Simulation summary

r2SCAN+SOC predicts that the Si4C3Ge (010) surface in Pmc21 (thickness t = 11.3 Å) (remark: doubtful: it includes the strain energy of another functional's geometry) has a specific surface energy of 1.6 J m⁻².